{"formula": "InGaZnO4 (amorphous, quench rate = 3 K/ps)", "case": "O atom (bonded to 1 In, 1 Ga and 2 Zn; 4.00 Å from the defect) at interstitial H (charge +1; as a hydroxyl; nearest metals Zn at 2.4 Å, In at 2.6 Å, In at 2.7 Å, Zn at 2.9 Å and Zn at 3.0 Å)", "xc": "r2SCAN", "remark": "not checked against measurements; a learned potential made the glass; without the cell's charged background, about 0.2 eV higher per unit of positive charge; with the core hole its sign may differ", "O 1s BE shift (initial state only) vs. mean O BE of the defect-free film [eV]": 0.53, "O 1s binding energy shift without final-state effects, relative to the same atom in the absence of the defect [eV]": 0.14}